Within DFT (r2SCAN), a defect pair of a B-on-Ga substitution and an O-on-N substitution in wurtzite GaN in P63mc (charge +1, atom: N with 1 B at 1.53 Å and 3 Ga at 2.03 Å, 1.5 Å from the defect) is found to have a ground-state Bader charge of N of -1.82 e and a Δq_Bader(N) relative to the pristine bulk of -0.21 e. Within PW6B95-D3(BJ)//ωB97X-D3(BJ), the product complex of the gas-phase reaction Si(CH3)3(OCH3) + Si(OH)(NH2)3 → Si(CH3)3(OSi(NH2)3) + CH3OH (singlet; second reactant: a molecular model of a silanol on nitride; surface modeled: silicon nitride) (remark: not checked against measurements) is found to have a ΔH(298 K) relative to separated reactants of -53.1 kJ mol⁻¹.